Formula & Symmetry & Case & Functional & Remark & ΔE_sub [eV] \\
\hline
In7GaAs8 & P2, no. 3 & germanium dopant on an arsenic site (Ge_As) (site 4 of 4), substituted fraction x = 1/16 & r2SCAN & - & 1.35 \\
Ti5MnIr6 & Immm, no. 71 & zirconium dopant on a titanium site (Zr_Ti) (next to 8 Ir), substituted fraction x = 1/10 & HSE06 & doubtful: it includes the strain energy of another functional's geometry & 0.75 \\
Pt3In2 & P6_3/mmc, no. 194 & rhodium dopant on a platinum site (Rh_Pt), substituted fraction x = 1/24 & HSE06 & doubtful & 0.51 \\
C15 Laves phase TaV2 & - & zinc dopant on a vanadium site (Zn_V), substituted fraction x = 1/16 & r²SCAN+SOC & - & -0.01 \\
TlSe-type InGaSe2 & - & mercury dopant on a gallium site (Hg_Ga), substituted fraction x = 1/8 & r2SCAN & - & 1.84 \\
D03 Fe3Ga & Fm-3m & Ni substituting for Fe (next to 8 Fe), 1 in 24 & r²SCAN+rVV10 & - & 0.34 \\
wurtzite InAs & - & chromium dopant on an indium site (Cr_In), substituted fraction x = 1/18 & r2SCAN & - & 1.26 \\
Si6C5Ge & C222, no. 21 & phosphorus dopant on a carbon site (P_C) (site 3 of 3), substituted fraction x = 1/20 & LDA & doubtful: it includes the strain energy of another functional's geometry & 0.44 \\
SrCa2Pt9 & C2/m, no. 12 & hafnium dopant on a calcium site (Hf_Ca), substituted fraction x = 1/6 & PET-MAD-S 1.6 (machine-learned potential) & - & 0.54 \\
TaNbMoMn & P4mm, no. 99 & chromium dopant on a manganese site (Cr_Mn), substituted fraction x = 1/8 & PBEsol & - & 0.31 \\
ZnAl5S8 & F-43m, no. 216 & phosphorus dopant on a sulfur site (P_S) (next to 3 Al and 1 Zn), substituted fraction x = 1/32 & WC & doubtful: it includes the strain energy of another functional's geometry & 0.86 \\
K2AuP & Cmcm, no. 63 & lead dopant on a gold site (Pb_Au), substituted fraction x = 1/8 & SCAN & doubtful: it includes the strain energy of another functional's geometry & 1.94 \\